DFT results

| compound | space group | system | method | remark | DOS within ~0.2 eV of EF [states/eV per atom] | spin polarisation in the vicinity of the Fermi level [%] | maximum local spin moment [μ_B] |
|---|---|---|---|---|---|---|---|
| CoFe5 | No. 38 | at the lattice parameters of CoNi5 | DFT-PBEsol | doubtful | 1.204 | 6.24 | 1.285 |